Within HSE06+D3(BJ), a two-dimensional (2D) nanosheet of Hf₃S₂SeTe₃ (R3, no. 146) (1 layer) (remark: doubtful: this k-mesh is coarse for a metal) is found to have an electron affinity of 4.56 eV.

the TiCs₂ClBr₅ (100) surface (I4mm, no. 107) (7.5 Å film) was studied in HISS+SOC, where its electron affinity equals 4.08 eV.

the TlAg₂AsS₄ (010) surface (I222, no. 23) (10.1 Å film) was studied in HISS, where its electron affinity equals 3.78 eV.

Within PBEsol+SOC, a slab model of the (100) surface of CdBa₂B₂O₆ (about 8 Å thick, with Sr for the outermost Ba) is found to have an electron affinity of 2.14 eV.

A two-dimensional (2D) nanosheet of AsP₃ (Cm, no. 8) (1 layer) was studied in r²SCAN+D3(BJ) (remark: doubtful), where its electron affinity equals 4.24 eV.

Within r²SCAN+D4, the (10-10) surface of Sr2CaO3 (P-3m1) (12.3 Å film) is found to have an electron affinity of 1.75 eV.

Within hybrid DFT (HSE06), the CrAsSe (001) surface (P2₁3, no. 198) (12.1 Å film) is found to have an electron affinity of 4.49 eV.

Within HISS+SOC, a (11-20)-oriented surface of lanthanum yttrium copper oxide LaYCu₂O₄ (P-3m1, no. 164) (9.2 Å film) is found to have an electron affinity of 1.15 eV.

Within SG4, a (100)-oriented surface of strontium calcium chromium oxide SrCaCr₂O₈ (I-4m2, no. 119) (7.4 Å film) is found to have an electron affinity of 4.38 eV.

A two-dimensional (2D) nanosheet of HRhS₂ was studied in DFT (LDA), where its electron affinity equals 5.06 eV.

the Al₂In₂AsSb₃ (010) surface (P1, no. 1) (11.0 Å film) was studied in optPBE-vdW, where its electron affinity equals 4.23 eV.

Within DFT (PBEsol), a two-dimensional (2D) nanosheet of Ga₃InSe₃S is found to have an electron affinity of 4.04 eV.